Simulation summary

With r2SCAN, we obtain for monoclinic Sc2Nb3Si4 [P2_1/c, no. 14] an imaginary dielectric function ε2 (interband only) at 0.5 eV of 47, an imaginary dielectric function ε2 (interband only) at 0.75 eV of 32, an imaginary dielectric function ε2 (interband only) at 1 eV of 32, an imaginary dielectric function ε2 (interband only) at 1.25 eV of 31, an imaginary dielectric function ε2 (interband only) at 1.5 eV of 24 and an imaginary dielectric function ε2 (interband only) at 2 eV of 19.
Calculations on monoclinic Ba2Nd2Co4O11 [P2/m, no. 10] with r2SCAN+U yield an imaginary dielectric function ε2 (interband only) at 0.5 eV of 3.0, an imaginary dielectric function ε2 (interband only) at 0.75 eV of 3.5, an imaginary dielectric function ε2 (interband only) at 1 eV of 3.6, an imaginary dielectric function ε2 (interband only) at 1.25 eV of 2.3, an imaginary dielectric function ε2 (interband only) at 1.5 eV of 3.6 and an imaginary dielectric function ε2 (interband only) at 2 eV of 3.7.
Calculations on tetragonal Ta5W4Cu [P4/mmm, no. 123] with r2SCAN yield an imaginary dielectric function ε2 (interband only) at 3 eV of 17 and an imaginary dielectric function ε2 (interband only) at 5 eV of 18.
Calculations on cubic CrCoIrAl [F-43m, no. 216] with r2SCAN yield an imaginary dielectric function ε2 (interband only) at 3 eV of 28 and an imaginary dielectric function ε2 (interband only) at 5 eV of 9.2.
With r2SCAN+rVV10, we obtain for rhombohedral Mn2Se3 [R-3m, no. 166] an imaginary dielectric function ε2 (interband only) at 0.5 eV of 28, an imaginary dielectric function ε2 (interband only) at 0.75 eV of 38, an imaginary dielectric function ε2 (interband only) at 1 eV of 37, an imaginary dielectric function ε2 (interband only) at 1.25 eV of 21, an imaginary dielectric function ε2 (interband only) at 1.5 eV of 13 and an imaginary dielectric function ε2 (interband only) at 2 eV of 8.6.
With r2SCAN, we obtain for tetragonal MgPd6Sn [P4/mmm, no. 123] an imaginary dielectric function ε2 (interband only) at 0.5 eV of 49, an imaginary dielectric function ε2 (interband only) at 0.75 eV of 41, an imaginary dielectric function ε2 (interband only) at 1 eV of 41, an imaginary dielectric function ε2 (interband only) at 1.25 eV of 34, an imaginary dielectric function ε2 (interband only) at 1.5 eV of 34 and an imaginary dielectric function ε2 (interband only) at 2 eV of 25.
Calculations on orthorhombic Y4InSnN [Cmcm, no. 63] with r2SCAN yield an imaginary dielectric function ε2 (interband only) at 3 eV of 8.6 and an imaginary dielectric function ε2 (interband only) at 5 eV of 7.9.
With r2SCAN, we obtain for tetragonal Sc5ZrPt4 [P4/mmm, no. 123] an imaginary dielectric function ε2 (interband only) at 0.5 eV of 85, an imaginary dielectric function ε2 (interband only) at 0.75 eV of 41, an imaginary dielectric function ε2 (interband only) at 1 eV of 37, an imaginary dielectric function ε2 (interband only) at 1.25 eV of 23, an imaginary dielectric function ε2 (interband only) at 1.5 eV of 16 and an imaginary dielectric function ε2 (interband only) at 2 eV of 10.
Calculations on rhombohedral Pd2AgB [R3m, no. 160] with r2SCAN yield an imaginary dielectric function ε2 (interband only) at 3 eV of 7.6 and an imaginary dielectric function ε2 (interband only) at 5 eV of 6.1.
With r2SCAN, we obtain for tetragonal Mg3Au13 [P4mm, no. 99] an imaginary dielectric function ε2 (interband only) at 3 eV of 8.4 and an imaginary dielectric function ε2 (interband only) at 5 eV of 4.5.
With r2SCAN, we obtain for orthorhombic Mg2Zn2In [Cmmm, no. 65] an imaginary dielectric function ε2 (interband only) at 3 eV of 7.9 and an imaginary dielectric function ε2 (interband only) at 5 eV of 1.6.
Calculations on tetragonal Sr2Pt3InSn4 [P-4m2, no. 115] with r2SCAN yield an imaginary dielectric function ε2 (interband only) at 3 eV of 8.9 and an imaginary dielectric function ε2 (interband only) at 5 eV of 6.7.
With r2SCAN, we obtain for orthorhombic Mo12NiAl3 [Pmmm, no. 47] an imaginary dielectric function ε2 (interband only) at 0.5 eV of 101, an imaginary dielectric function ε2 (interband only) at 0.75 eV of 83, an imaginary dielectric function ε2 (interband only) at 1 eV of 70, an imaginary dielectric function ε2 (interband only) at 1.25 eV of 53, an imaginary dielectric function ε2 (interband only) at 1.5 eV of 42 and an imaginary dielectric function ε2 (interband only) at 2 eV of 33.
Calculations on monoclinic Y2Au3Ga2 [C2/m, no. 12] with r2SCAN yield an imaginary dielectric function ε2 (interband only) at 3 eV of 11 and an imaginary dielectric function ε2 (interband only) at 5 eV of 7.7.
With r2SCAN, we obtain for trigonal Fe5Sn [P-3m1, no. 164] an imaginary dielectric function ε2 (interband only) at 3 eV of 14 and an imaginary dielectric function ε2 (interband only) at 5 eV of 6.4.
With r2SCAN, we obtain for trigonal BaMg2CoH8 [P-3m1, no. 164] an imaginary dielectric function ε2 (interband only) at 0.5 eV of 14, an imaginary dielectric function ε2 (interband only) at 0.75 eV of 6.3, an imaginary dielectric function ε2 (interband only) at 1 eV of 7.5, an imaginary dielectric function ε2 (interband only) at 1.25 eV of 2.6, an imaginary dielectric function ε2 (interband only) at 1.5 eV of 1.1 and an imaginary dielectric function ε2 (interband only) at 2 eV of 0.86.
Calculations on orthorhombic HfPt2Al3 [Pmc2_1, no. 26] with r2SCAN yield an imaginary dielectric function ε2 (interband only) at 3 eV of 12 and an imaginary dielectric function ε2 (interband only) at 5 eV of 8.0.
Calculations on V3MoRu [C2/m] with r2SCAN yield an imaginary dielectric function ε2 (interband only) at 3 eV of 30 and an imaginary dielectric function ε2 (interband only) at 5 eV of 13.
With r2SCAN, we obtain for MgPd2Ag2 [C2/m] an imaginary dielectric function ε2 (interband only) at 0.5 eV of 45, an imaginary dielectric function ε2 (interband only) at 0.75 eV of 17, an imaginary dielectric function ε2 (interband only) at 1 eV of 8.6, an imaginary dielectric function ε2 (interband only) at 1.25 eV of 7.5, an imaginary dielectric function ε2 (interband only) at 1.5 eV of 8.9 and an imaginary dielectric function ε2 (interband only) at 2 eV of 9.7.
Calculations on cubic Y2Rh6B [Fm-3m, no. 225] with r2SCAN yield an imaginary dielectric function ε2 (interband only) at 3 eV of 12 and an imaginary dielectric function ε2 (interband only) at 5 eV of 11.
With r2SCAN, we obtain for tetragonal LaAu6Al [P4/mmm, no. 123] an imaginary dielectric function ε2 (interband only) at 3 eV of 7.9 and an imaginary dielectric function ε2 (interband only) at 5 eV of 5.7.
Calculations on monoclinic Rh4Sn3As [Pm, no. 6] with r2SCAN yield an imaginary dielectric function ε2 (interband only) at 0.5 eV of 21, an imaginary dielectric function ε2 (interband only) at 0.75 eV of 15, an imaginary dielectric function ε2 (interband only) at 1 eV of 20, an imaginary dielectric function ε2 (interband only) at 1.25 eV of 26, an imaginary dielectric function ε2 (interband only) at 1.5 eV of 21 and an imaginary dielectric function ε2 (interband only) at 2 eV of 20.
With r2SCAN+rVV10, we obtain for monoclinic AuTa2Se6 [C2/m, no. 12] an imaginary dielectric function ε2 (interband only) at 3 eV of 7.5 and an imaginary dielectric function ε2 (interband only) at 5 eV of 13.
With r2SCAN, we obtain for rhombohedral Ba2CuZn6Ga [R-3m, no. 166] an imaginary dielectric function ε2 (interband only) at 3 eV of 11 and an imaginary dielectric function ε2 (interband only) at 5 eV of 4.4.